{"compound": "ZrO₂ with a BaHf overlayer", "method": "r²SCAN", "remark": "a learned potential made the glass; this method failed a lab check: effective work function on HfO₂", "effective work function [eV]": 3.53}
{"compound": "P6/mmm ScB2(11-20) on Pmc21 AlGaN2(100) [wurtzite (11-20)]", "method": "r2SCAN+rVV10 with HSE06 band edges", "remark": "this method failed a lab check: a barrier's change between two metals on one substrate", "electron barrier height [eV]": 1.25, "hole barrier height [eV]": 3.14}
{"compound": "Fm-3m SrF2(110) on P3121 BaZnO2(01-12)", "method": "r2SCAN+rVV10", "work of separation (WoS) [J m-2]": 0.961, "shortest distance across the interface [Å]": 2.35, "interface dipole potential step ΔV [eV]": -0.686}
{"compound": "ilmenite-type calcium metaplumbate", "space_group": "#148", "method": "r²SCAN", "atomic volume [Å3/atom]": 14.5}
{"compound": "NbC/InGaAs₂(110) contact", "method": "r²SCAN", "interface energy [J m-2]": 0.828}
{"compound": "TiSi(001) (Pnma) deposited on In₂Si₂O₇(110) (C2/m)", "method": "r2SCAN+rVV10", "shortest distance across the interface [Å]": 1.76, "interface dipole potential step ΔV [eV]": -0.475}
{"compound": "TiGe₂/BP(001) contact", "method": "r2SCAN with HSE06 band edges", "remark": "this method failed a lab check: a barrier's change between two contacts on one III–V crystal; this method failed a lab check: a barrier's change between two nitrides or other such compounds on Si or Ge", "electron barrier height [eV]": 1.00, "hole barrier height [eV]": 0.947}
{"compound": "P63/mmc Ti2GaC(0001) on Fdd2 Ba3P4(010)", "method": "r2SCAN+rVV10 with HSE06 band edges", "remark": "this method failed a lab check: a barrier's change between two metals on one substrate", "electron barrier height [eV]": 0.432, "hole barrier height [eV]": 0.639}
{"compound": "CaF₂(110) (Fm3̄m) deposited on Rb₂PtC₂(101̄0) (P3̄m1)", "method": "r2SCAN+rVV10", "work of separation (WoS) [J m-2]": 0.643, "shortest distance across the interface [Å]": 2.62, "interface dipole potential step ΔV [eV]": 1.53}
{"compound": "monolayer ZrS₂ stacked on monolayer WSi₂N₄", "method": "r2SCAN+rVV10 with HSE06 band edges", "remark": "unreliable, as it has next to no gap; this method failed a lab check: barrier for holes", "band offset VBM(WSi₂N₄) − VBM(ZrS₂) [eV]": 1.34}
{"compound": "Zr3P", "space_group": "I-4", "system": "(310) surface", "method": "r²SCAN", "surface energy [J m-2]": 1.84}
{"compound": "CaAg(111) (Cmcm) deposited on AlSb(110) (F4̄3m)", "method": "r2SCAN+rVV10", "remark": "this method failed a lab check: work of separation", "work of separation (WoS) [J m-2]": 1.24}
{"compound": "Im-3m W(100) on P-6m2 WC(10-10)", "method": "r2SCAN+rVV10", "work of separation (WoS) [J m-2]": 5.87, "shortest distance across the interface [Å]": 2.03, "contact potential difference [eV]": -1.08}
{"compound": "SiC(110) (F4̄3m) deposited on TmNiSb(110) (F4̄3m)", "method": "r2SCAN+rVV10", "work of separation (WoS) [J m-2]": 2.67, "shortest distance across the interface [Å]": 2.03, "interface dipole potential step ΔV [eV]": 1.27}
{"compound": "CaTe(100) (Fm3̄m) deposited on SrSe(100) (Fm3̄m)", "method": "r2SCAN+rVV10", "work of separation (WoS) [J m-2]": 0.940, "shortest distance across the interface [Å]": 3.04, "interface dipole potential step ΔV [eV]": 0.952}
{"compound": "P21/m Pt6Si5(001) on Fm-3m LiCl(100)", "method": "r2SCAN+rVV10", "remark": "this method failed a lab check: work of separation", "work of separation (WoS) [J m-2]": 0.391}
{"compound": "Co3 Ni1", "space_group": "#51", "system": "(102)-oriented surface", "method": "r²SCAN", "surface energy [J m-2]": 2.53}
{"compound": "Pt(110) (Fm3̄m) deposited on Pb₂O₃(100) (P2₁/c)", "method": "r2SCAN+rVV10", "shortest distance across the interface [Å]": 2.04, "interface dipole potential step ΔV [eV]": 0.957}
{"compound": "dicalcium stannate", "space_group": "#55", "method": "r²SCAN", "elastic shear modulus [GPa]": 71, "Young's modulus (Y) [GPa]": 181}
{"compound": "Si/Si₀.₆₈₇₅Ge₀.₁₈₇₅Sn₀.₁₂₅ interface grown on Si₀.₉₆₈₇₅Sn₀.₀₃₁₂₅(001)", "method": "HSE06 + spin-orbit coupling", "band offset CBM(Si₀.₆₈₇₅Ge₀.₁₈₇₅Sn₀.₁₂₅) − CBM(Si) [eV]": 0.125, "band offset VBM(Si) − VBM(Si₀.₆₈₇₅Ge₀.₁₈₇₅Sn₀.₁₂₅) [eV]": -0.567, "calculated band gap E_g of Si [eV]": 1.03, "calculated band gap E_g of Si₀.₆₈₇₅Ge₀.₁₈₇₅Sn₀.₁₂₅ [eV]": 0.585}
{"compound": "TiO₂(100) (P4₂/mnm) deposited on ZrO₂(110) (P2₁/c)", "method": "r2SCAN+rVV10", "work of separation (WoS) [J m-2]": 1.17, "shortest distance across the interface [Å]": 1.84, "interface dipole potential step ΔV [eV]": 1.36}
{"compound": "film of W(110) on B-type pentoxide-type Nb₂O₅(110)", "method": "r2SCAN+rVV10 with HSE06 band edges", "electron barrier height [eV]": 0.414}
{"compound": "Fm-3m SrF2(110) on Pm-3m BaZrO3(110)", "method": "r2SCAN+rVV10", "work of separation (WoS) [J m-2]": 0.988, "shortest distance across the interface [Å]": 2.26, "interface dipole potential step ΔV [eV]": -3.20}
{"compound": "LaGa₂(101̄2) (P6/mmm) deposited on NaBr(100) (Fm3̄m)", "method": "r2SCAN+rVV10", "remark": "this method failed a lab check: work of separation", "work of separation (WoS) [J m-2]": 0.561}
{"compound": "ZnF₂(100) (P4₂/mnm) deposited on Bi₂MgO₆(100) (P4₂/mnm)", "method": "r2SCAN+rVV10", "work of separation (WoS) [J m-2]": 2.05, "shortest distance across the interface [Å]": 1.93, "interface dipole potential step ΔV [eV]": 0.0950}
{"compound": "Ti(0001) (P6₃/mmc) deposited on BaCu₄S₃(021) (Cmcm)", "method": "r2SCAN+rVV10 with HSE06 band edges", "remark": "this method failed a lab check: a barrier's change between two metals on one substrate", "electron barrier height [eV]": 0.308, "hole barrier height [eV]": 0.558}
{"compound": "ThPa3Hf2Si2N4", "space_group": "I-4m2", "method": "r²SCAN", "ρ [g/cm³]": 12.03, "energy relative to the most stable decomposition products [meV/atom]": 52, "cohesive energy [eV atom⁻¹]": 6.95, "Fermi-level density of states [per eV per atom]": 0.47}
{"compound": "NaCl(100) (Fm3̄m)/AgI(110) (F4̄3m) stack", "method": "r2SCAN+rVV10 with HSE06 band edges", "band offset VBM(NaCl) − VBM(AgI) [eV]": -1.13, "band offset CBM(NaCl) − CBM(AgI) [eV]": 3.27}
{"compound": "ZrN(100) (Fm3̄m) deposited on Ni₃P(110) (I4̄)", "method": "r2SCAN+rVV10", "work of separation (WoS) [J m-2]": 2.66, "shortest distance across the interface [Å]": 2.01, "contact potential difference [eV]": -2.79}
{"compound": "film of Pt(001) on X1 oxyorthosilicate-type La₂SiO₅(100)", "method": "r2SCAN+rVV10", "remark": "this method failed a lab check: a work of adhesion's change between two substrates", "interfacial cleavage energy [J m-2]": 1.23, "min(W_sep, 2γ_metal) [J m-2]": 1.23, "θ_c [deg]": 120}
{"compound": "GaSb(110) (F4̄3m)/CsO(013) (Immm) stack, fit 3", "method": "r2SCAN+rVV10 with HSE06 band edges", "band offset VBM(GaSb) − VBM(CsO) [eV]": 0.185, "band offset CBM(GaSb) − CBM(CsO) [eV]": -2.43}
{"compound": "TiAlN₂(001) (P4/mmm) [rock salt (100)] deposited on Nb₃Sn(100) (Pm3̄n)", "method": "r2SCAN+rVV10", "work of separation (WoS) [J m-2]": 2.50, "shortest distance across the interface [Å]": 2.16, "contact potential difference [eV]": -1.97}